First-principles data

According to PBEsol, MgHg3Se4 (I-42m) (remark: doubtful) has a κ_ph(300 K) perpendicular to the c axis of 0.840 W m-1 K-1.